Calculated properties

LAK with a full core hole on r2SCAN geometries run on amorphous ternary oxide containing indium and zinc in a mole ratio of 1 to 2, O atom (neighbours Zn at 1.83 Å (which has 3 O), Zn at 2.07 Å (4 O), Zn at 2.08 Å (4 O), Zn at 2.09 Å (4 O); 2.38 Å from the defect) at an O vacancy (charge +2; the missing O was bonded to 1 In and 3 Zn; nearest metals Zn at 2.1 Å, Zn at 2.3 Å, In at 2.6 Å, Zn at 2.9 Å and Zn at 2.9 Å), convolved with a 1 eV broadening function, energies calibrated on the observed peak of ZnO (remark: such values missed their lab check; a learned potential made the glass) finished: onset of the O K-edge absorption (where the cross-section reaches 0.25 Mb) = 531.31 eV, centroid of the O K-edge absorption (over 528 to 548 eV) = 538.34 eV, peak energy of the O K-edge absorption (1st of 4 peaks) = 533.2 eV, peak energy of the O K-edge absorption (2nd of 4 peaks) = 534.7 eV, peak energy of the O K-edge absorption (3rd of 4 peaks) = 537.9 eV, peak energy of the O K-edge absorption (4th of 4 peaks) = 543.7 eV
GGA-PBEsol run on clean TiC(100) surface with an adsorbed Sn_4 cluster, putative global minimum, unreacted with the surface (remark: the same calculation in r2SCAN+rVV10 missed its lab check) finished: binding energy per atom against isolated adatoms (positive if bound) = 0.97 eV, energy to detach one atom as an isolated adatom = 1.41 eV, energy to split into adsorbed clusters of 2 and 2 atoms = 1.34 eV